First-principles data

Calculations on a Ni₃S₂(0001) slab (R32) (9.3 Å thin film) with PET-OMat-S (machine-learned potential) yield a surface energy of 1.13 J/m2. With DFT-r2SCAN, we obtain for the (111) surface of L12 Ni3Ge (Pm-3m) (8.1 Å film) a surface energy of 1.83 J/m2.